Simulation summary

Compound	System	Functional	Remark	a_iso(⁹¹Zr) [MHz]
monoclinic ZrO₂	O vacancy (VO), charge +1, spin 1/2, on the O site with 3 Zr at a mean 2.09 Å, about C1 symmetry, nucleus: Zr with 6 O at 2.04 to 2.26 Å, 3.47 Å from the atom with the most spin	hybrid DFT (HSE06)	hardly checked against measurements for such a metal; much of the isotropic part may be the PAW potential's error; the isotropic part is numerically unsure by about 3 MHz; the orbital term is left out, and may be large; the isotropic part lacks core polarization	-26.1